Simulation summary

Calculations on InSn (P-6m2, No. 187) with DFT (PBEsol) (remark: doubtful) yield an average DOS within approximately ±0.4 eV of the Fermi level of 0.490 states/eV per atom.
With r2SCAN+SOC, we obtain for an As-on-Sb substitution in Sc4SbTe3 (Cmmm, No. 65) (1-in-4 replacement) an average DOS within approximately ±0.4 eV of the Fermi level of 0.638 states/eV per atom.
Calculations on AgZn5Ga4 (R-3m, No. 166) with BEEF-vdW (remark: doubtful) yield an average DOS within approximately ±0.4 eV of the Fermi level of 0.277 states/eV per atom.
Calculations on Ni4In6BiSb (Amm2) with HSE06 hybrid DFT yield an average DOS within approximately ±0.4 eV of the Fermi level of 0.362 states/eV per atom.